Within DFT (r2SCAN), O-site vacancy in amorphous quaternary In–Ga–Zn–O, In:Ga:Zn = 2:1:2 (Δμ = 0 relative to ½O2, E_F = CBM, sample 3 with 161 atoms) (remark: a learned potential made the glass; not checked against measurements) is found to have an E_f at the most stable site (q = +2) of 1.81 eV and an E_f at the most stable site (q = 0) of 2.57 eV.
the surface reaction SiCl2I2_ads → SiCl2I_ads + I_ads on tetragonal MoSi2(110) terminated by both Mo and Si atoms was studied in harmonic transition-state theory on optB88-vdW//rev-vdW-DF2 (remark: the same calculation in rev-vdW-DF2 missed its lab check on barriers; the barrier may be too low, as DFT didn't follow the whole path), where its decadic logarithm of the forward rate coefficient in s⁻¹ at 200 °C equals 9.5, its decadic logarithm of the forward rate coefficient in s⁻¹ at 300 °C equals 10.0, its decadic logarithm of the forward rate coefficient in s⁻¹ at 400 °C equals 10.4, its log10(k_rev/s⁻¹) at 300 °C, per site at unit coverages equals 4.7 and its log10 of the reactive sticking probability at 300 °C equals 0.0.
Within PW6B95-D3(BJ)//ωB97X-D3(BJ), the prereaction complex for the ligand exchange Al(CH3)2Cl(g) + SiH2Cl2(g) → AlH(CH3)Cl(g) + SiHCl2CH3(g) (in the singlet electronic state) (remark: not checked against measurements) is found to have a H(298 K) − ΣH(free reactants, 298 K) of -33.8 kJ/mol.
Ga/Ta co-substituted Pca2₁ Hf0.5Zr0.5O2 (Ga on 12.5% of cation sites, Ta on 12.5% of cation sites) (fully relaxed (zero stress), one Hf12Zr12Ga4Ta4O64 SQS realization, single ferroelectric domain, Voigt axes 1 ∥ long lattice vector and 3 ∥ P counted from fluorite) was studied in DFT (LDA) (remark: not checked against measurements), where its e31 equals -2.42 C m⁻², its e32 equals -1.92 C m⁻², its e15 equals -0.34 C m⁻² and its e24 equals 0.93 C m⁻².